DFT results

tetragonal rutile SnO2, Bi-on-Sn substitution, charge 0, spin 1/2, about D2h symmetry, nucleus: Sn with 6 O at 2.05 to 2.08 Å, 3.25 Å from the atom with the most spin, mean of 2 alike; DD-PBE0 on HSE06 geometries (remark: the isotropic part lacks core polarization); isotropic ¹¹⁹Sn hyperfine coupling a: -145 MHz; axial ¹¹⁹Sn hyperfine coupling b (A∥ = a + 2b): 0.93 MHz
monoclinic HfO2 in #14, La-on-Hf substitution complexed with a Sn-on-Hf substitution, charge 0, spin 1/2, about C1 symmetry, nucleus: Sn with 6 O at 2.00 to 2.13 Å, part of the defect, 2.79 Å from the atom with the most spin; DD-PBE0 on HSE06 geometries (remark: the isotropic part lacks core polarization); isotropic ¹¹⁹Sn hyperfine coupling a: 73.5 MHz; axial ¹¹⁹Sn hyperfine coupling b (A∥ = a + 2b): 3.75 MHz
low quartz (SiO2), As-on-Si substitution complexed with a Sn-on-Si substitution, charge 0, spin 1/2, about C1 symmetry, nucleus: Sn with 4 O at 1.90 to 1.93 Å, part of the defect, 3.25 Å from the atom with the most spin; DD-PBE0 on HSE06 geometries (remark: this charge is never the stable one; the isotropic part lacks core polarization); isotropic ¹¹⁹Sn hyperfine coupling a: -9.33 MHz; axial ¹¹⁹Sn hyperfine coupling b (A∥ = a + 2b): -0.99 MHz
wurtzite ZnO in P63mc, Mg on Zn's site next to Sn on Zn's site, charge +1, spin 1/2, about Cs symmetry, nucleus: Sn with 4 O at 2.02 to 2.03 Å, part of the defect and with the most spin; DD-PBE0 on HSE06 geometries (remark: probably depends on the cell's size; the isotropic part lacks core polarization); isotropic ¹¹⁹Sn hyperfine coupling a: -9223 MHz; axial ¹¹⁹Sn hyperfine coupling b (A∥ = a + 2b): -0.28 MHz
GaN, Sn-on-Ga substitution complexed with a missing N atom, charge +1, spin 1/2, about C1 symmetry, nucleus: Sn with 3 N at 2.10 to 2.13 Å, part of the defect, 3.04 Å from the atom with the most spin; HSE06 hybrid DFT (remark: the isotropic part lacks core polarization); isotropic ¹¹⁹Sn hyperfine coupling a: -1221 MHz; axial ¹¹⁹Sn hyperfine coupling b (A∥ = a + 2b): -120 MHz